First-principles data

When Ag7 Sn2 (space group P-3m1) is calculated with PET-OMat-S (machine-learned potential), the single-crystal elastic constant C11 is 111.6 GPa, the single-crystal elastic constant C12 is 63.62 GPa, the single-crystal elastic constant C13 is 50.57 GPa, the single-crystal elastic constant C33 is 126.5 GPa and the single-crystal elastic constant C44 is 9.65 GPa.